Au14AgAl (No. 123); TM; DOS near E_F (about ±0.4 eV) 0.302 states/eV per atom
Ti3NbGe5Si3 (No. 3), neutral Vac_Ge defect (next to 8 Ge, 2 Nb, 1 Si and 3 Ti), simulation box of 36 atoms; MS-B86bl; DOS near E_F (about ±0.4 eV) 0.403 states/eV per atom